Computed values

PBEsol gives O replacing C (site 2 of 2) in C2 Se1 Y2 (P-1, No. 2) (substituted fraction x = 1/12) an a-axis lattice constant of 3.958 Å, a b-axis lattice constant of 6.719 Å, a cell parameter along the c axis of 7.057 Å, an average distance from the impurity site to its closest neighbour of 1.411 Å and a ΔV_atom/V_atom of -0.442 %.
r²SCAN gives Ti replacing vanadium in Co1 O4 V1 (C2/m, No. 12) (substituted fraction x = 1/6) an a-axis lattice constant of 11.65 Å, a b-axis lattice constant of 3.676 Å, a cell parameter along the c axis of 6.248 Å, an average distance from the dopant site to its 2 nearest neighbors of 1.769 Å and a ΔV_atom/V_atom of 0.704 %.
r²SCAN gives Au1 Sn2 Zr6 (P31m, No. 157) an a-axis lattice constant of 7.933 Å and a cell parameter along the c axis of 3.708 Å.
r²SCAN predicts that Se substituting for Sb in MgCuSb (Cmc21) (1 in 8) has an a-axis lattice constant of 4.327 Å, a b-axis lattice constant of 7.475 Å, a cell parameter along the c axis of 7.211 Å, an average distance from the dopant site to its 10 nearest neighbors of 2.945 Å and a ΔV_atom/V_atom of -0.403 %.
r²SCAN gives Sc3GaAlN5 (R3m) an a-axis lattice constant of 3.102 Å and a cell parameter along the c axis of 37.47 Å.
r²SCAN predicts that Au1 In1 (Cmcm, No. 63) has an a-axis lattice constant of 3.710 Å, a b-axis lattice constant of 10.75 Å, a cell parameter along the c axis of 4.231 Å, a mass density of 12.27 g/cm^3, a mean distance to the closest neighbouring atom of 2.812 Å and a minimum interatomic distance of 2.812 Å.
PBEsol gives Al2 Cu2 Ni1 Pt1 Ti2 (P-4m2, No. 115) an a-axis lattice constant of 4.201 Å and a cell parameter along the c axis of 6.092 Å.
r²SCAN predicts that Ba1 Ca3 Pd1 (I4mm, No. 107) has an a-axis lattice constant of 5.805 Å and a cell parameter along the c axis of 11.83 Å.
r²SCAN predicts that La1 Se5 Y4 (R-3m, No. 166) has an a-axis lattice constant of 4.101 Å and a cell parameter along the c axis of 51.00 Å.
PBEsol predicts that Ba1 Mn1 P2 Rh1 (I-4m2, No. 119) has an a-axis lattice constant of 3.913 Å and a cell parameter along the c axis of 12.09 Å.
r²SCAN predicts that Hg replacing Cd in chalcopyrite cadmium tin phosphide (substituted fraction x = 1/8) has an a-axis lattice constant of 5.935 Å, a cell parameter along the c axis of 11.59 Å, an average distance from the dopant site to its 4 nearest neighbors of 2.573 Å and a ΔV_atom/V_atom of -0.024 %.
r²SCAN gives Ta replacing Nb in C1 N1 Nb1 Ti1 (I41md, No. 109) (substituted fraction x = 1/8) an a-axis lattice constant of 4.360 Å, a cell parameter along the c axis of 8.786 Å, an average distance from the dopant site to its 6 nearest neighbors of 2.181 Å and a ΔV_atom/V_atom of -0.060 %.
r²SCAN predicts that Ag1 Zr3 (Pm-3n, No. 223) has an a-axis lattice constant of 5.547 Å.
r²SCAN gives Co1 Mn2 Ni3 Pd2 (Pmm2, No. 25) an a-axis lattice constant of 3.630 Å, a b-axis lattice constant of 3.720 Å and a cell parameter along the c axis of 7.465 Å.
r²SCAN gives Ag4 Al1 Ca2 Zn3 (P-4m2, No. 115) an a-axis lattice constant of 4.166 Å and a cell parameter along the c axis of 11.64 Å.
r²SCAN gives Sc replacing Ti in F5 O1 Ti2 (Imm2, No. 44) (substituted fraction x = 1/8) an a-axis lattice constant of 5.534 Å, a b-axis lattice constant of 7.642 Å, a cell parameter along the c axis of 5.534 Å, an average distance from the dopant site to its 6 nearest neighbors of 2.007 Å and a ΔV_atom/V_atom of 1.597 %.